Within r²SCAN, the Cu-O complex (substitutional Cu and off-center substitutional O on two Ni sites) in nickel monoaluminide (space group Pm-3m) (CsCl-type structure, 108-site supercell, pair separation 3.12 Å, lattice-site separation 2.86 Å, 2 shared host neighbors, O coordinated by 4 Al and 1 Ni) is found to have a minimum O-Al distance of 1.97 Å and a displacement of O from the ideal lattice site of 1.16 Å.